{"formula": "Al1 Zn7", "sg": "Fm-3m, no. 225", "xc": "r²SCAN", "magnetic moment [μB per atom]": 0.00}
{"formula": "Ir1 S1 Sb1", "sg": "Pmn21, no. 31", "xc": "r²SCAN+rVV10", "magnetic moment [μB per atom]": 0.00}